{"compound": "orthorhombic Ru3Co2Rh3", "space_group": "#25", "system": "under +3% shear between [010] and [001]", "method": "r2SCAN meta-GGA", "average DOS within approximately ±0.2 eV of the Fermi level [states/eV per atom]": 1.067, "spin polarization near E_F [%]": 2.39, "largest single-site spin moment (m_max) [μ_B]": 1.936, "strain energy E_s [meV per atom]": 3.947, "shear stress σ_s [GPa]": 3.180}
{"compound": "K2SrPbSn2O7", "space_group": "P3", "method": "r2SCAN meta-GGA", "formation enthalpy [eV/atom]": -1.80}